Simulation summary

UPt$_{3}$(0001) slab [P6$_{3}$/mmc, #194]; RPBE; DFT-RPBE OH adsorption energy -0.98 eV